DFT results

YAg2Si2 (I4/mmm) was studied in GGA-PBEsol, where its D(E) averaged from about 0.2 eV below to about 0.2 eV above EF equals 0.207 states/eV per atom, its Hill-averaged shear modulus GH equals 60.70 GPa, its VRH-averaged elastic modulus E equals 154.6 GPa, its c11 equals 176.4 GPa, its c12 equals 71.68 GPa and its c13 equals 83.30 GPa. TaPd3 (P63/mmc) was studied in optB88-vdW, where its D(E) averaged from about 0.2 eV below to about 0.2 eV above EF equals 0.495 states/eV per atom. Within r²SCAN, LaZnGa (Ima2) is found to have a D(E) averaged from about 0.2 eV below to about 0.2 eV above EF of 0.384 states/eV per atom, a Drude plasma energy ħω_p averaged over directions of 2.162 eV and a mean ρ0 × λ over crystal directions of 41.74 10⁻¹⁶ Ω m². Within WC, LaYZn2In2 (P-3m1) is found to have a D(E) averaged from about 0.2 eV below to about 0.2 eV above EF of 0.618 states/eV per atom. intermetallic RuPt₂Al₄ (R-3m) (under uniaxial strain of +2% in the [0001] direction, other dimensions fixed) was studied in DFT-LDA, where its D(E) averaged from about 0.2 eV below to about 0.2 eV above EF equals 0.260 states/eV per atom. Within LDA (VWN), In4AsP3 (Pm-3m) (+2% uniaxial strain along [110]) is found to have a D(E) averaged from about 0.2 eV below to about 0.2 eV above EF of 0.584 states/eV per atom. yttrium platinum phosphide (YPt₃P) (P4mm) ((001)-plane biaxial strain: -3%) was studied in GGA-PBEsol, where its D(E) averaged from about 0.2 eV below to about 0.2 eV above EF equals 0.379 states/eV per atom, its strain energy per atom equals 31.68 meV/atom and its average in-plane stress (tensile positive) equals -10.68 GPa. Within mBEEF, intermetallic Zr₄AgGa (I422) (uniaxially strained by -1.6% along [100]) is found to have a D(E) averaged from about 0.2 eV below to about 0.2 eV above EF of 1.142 states/eV per atom. intermetallic Ti₄RuCu (P4/mmm) was studied in HSE, where its D(E) averaged from about 0.2 eV below to about 0.2 eV above EF equals 0.472 states/eV per atom, its Hill-averaged shear modulus GH equals 77.20 GPa, its VRH-averaged elastic modulus E equals 197.8 GPa, its c11 equals 292.1 GPa, its c12 equals 80.91 GPa and its c13 equals 109.4 GPa. Within HSE12s, intermetallic Nb₆Cr (C2/m) (uniaxially strained by -0.5% along [100]) is found to have a D(E) averaged from about 0.2 eV below to about 0.2 eV above EF of 0.915 states/eV per atom, a strain energy per atom of 0.255 meV/atom and an applied uniaxial stress (σ > 0 for tension) of -0.744 GPa. full-Heusler Co₂FeSn was studied in HSE12s, where its D(E) averaged from about 0.2 eV below to about 0.2 eV above EF equals 0.409 states/eV per atom, its spin polarization ratio near the Fermi energy equals -58.73 % and its largest atomic spin magnetic moment equals 3.520 μ_B. Within HSE, beta-Sn (I4₁/amd) ((100)-plane biaxial strain: +1.6%) is found to have a D(E) averaged from about 0.2 eV below to about 0.2 eV above EF of 0.418 states/eV per atom, an average band velocity magnitude at EF of 14.10 10⁵ m/s, a strain energy per atom of 1.789 meV/atom and an average in-plane stress (tensile positive) of 0.629 GPa.